DFT results

1. Sc₂H₃ (Pn-3m): GGA-PBEsol atomic volume 10 Å³ per atom
2. cubic perovskite KMnCl₃: r²SCAN+U+rVV10 ΔEf -1.9 eV/atom; vs measured: KMnCl3 (phase not stated): formation enthalpy = -223.4 kcal/mol (298 K, solution calorimetry)
3. Li3WO3N (R3m), temperature: 300: Boltzmann equation in PET-MAD, on a structure that the potential relaxed and DFT didn't proportion of lattice thermal conductivity due to interband phonon tunnelling at room temperature (Boltzmann transport, machine-learned interatomic potential) 3 %, proportion of heat-carrying phonon scattering due to 4-phonon interactions at room temperature (Peierls-Boltzmann equation, machine-learning force field) 6 %, phonon mean-free-path at a normalised accumulated thermal conductivity of 0.5 at room temperature (Peierls–Boltzmann equation, ML interatomic potential) 30.6 nm, a-axis lattice thermal conductivity at room temperature (BTE, machine-learned potential) 11.35 W/(m·K), κL along b at room temperature (BTE, MLIP) 11.35 W/(m·K), κL,c(300 K) from MLIP + phonon BTE 12.66 W/(m·K)
4. RbTlO (C2/m): r²SCAN+rVV10 ΔEf -1.1 eV/atom
5. CdBeSiO₄ (I-4): r2SCAN meta-GGA crystallographic density Dx 4.49 g/cc, decomposition energy (negative if stable) 1 meV atom⁻¹, cohesive energy 5.53 eV/atom
6. YSeF (P4/nmm): HSE06 hybrid DFT bulk modulus calculated with the HSE06 hybrid functional 98 GPa, elastic shear modulus μ at the HSE06 level 51 GPa, HSE06 Young's modulus 129 GPa
7. ordered In₀.₅Ga₀.₅S (C2/m): r2SCAN meta-GGA crystallographic density Dx 4.22 g/cc, decomposition energy (negative if stable) 172 meV atom⁻¹, cohesive energy 3.36 eV/atom, total DOS at the Fermi energy 0.19 per eV per atom
8. NaY₃SiS₇ (P6₃): r²SCAN+rVV10 (remark: without LO-TO splitting) ω_max(Γ) 557 cm-1
9. YScSe₂I₂ (P2₁/m): HSE06 hybrid DFT computed band gap 2.5 eV
10. ThPtCd (Pnma): r2SCAN meta-GGA crystallographic density Dx 12.92 g/cc, decomposition energy (negative if stable) 3 meV atom⁻¹, cohesive energy 5.15 eV/atom, total DOS at the Fermi energy 0.54 per eV per atom
11. LiSrGaN₂ (P2/m): r²SCAN+rVV10 electron effective mass m* 0.25 m0
12. Hg2SnF6 (P-1): GGA-PBEsol atomic volume 17 Å³ per atom
13. K5(CN2)2(N3) (I4/mmm): HSE06 hybrid DFT computed band gap 3.9 eV
14. RbI2O5F (Pc): DD-r²SCANH with spin-orbit coupling offset of the lowest direct gap above the band gap computed with DD-r²SCANH 0.05 eV
15. Ge₃Te₂Se (P3m1): r²SCAN+D4 minimum splitting between the top two valence bands near the VBM 0.43 eV, lowest hole effective mass in any crystal direction 0.27 m0, hole effective mass in the heaviest direction 0.85 m0, splitting between the top two valence bands at the VBM 0.57 eV, n-type Nv*K* 8.8
16. Sc₂Zr₂C₃ (Cmmm): r²SCAN+rVV10 atomic volume 15 Å³ per atom
17. Ac2Pd5Ag (I4/mmm): phonons alone in r²SCAN, at 300 K electron MFP at room temperature from r²SCAN 52.9 nm
18. CsAu(IO₃)₄ (C2): r2SCAN meta-GGA crystallographic density Dx 5.40 g/cc, decomposition energy (negative if stable) 5 meV atom⁻¹, cohesive energy 2.86 eV/atom
19. NaAcS₂ (R-3m): HSE06 hybrid DFT atomic volume 27 Å³ per atom
20. NaPdH₄ (Cmmm): r²SCAN+rVV10 net magnetization 0.0 μB/atom
21. LuScS₃ (R3c): r²SCAN+rVV10 crystallographic density Dx 4.74 g/cc, decomposition energy (negative if stable) 28 meV atom⁻¹, cohesive energy 5.85 eV/atom
22. Sb₃O₅F₃ (P1): r²SCAN+D4 atomic volume 14 Å³ per atom
23. Li₅VB₄ (R-3m): r2SCAN meta-GGA 300 K resistivity of 8-nm-wide square nanowires calculated with the r²SCAN functional 16.6 μΩ-cm
24. NaBF4 (I-42m): r2SCAN meta-GGA electronic part of the relative permittivity at the r²SCAN level 1.76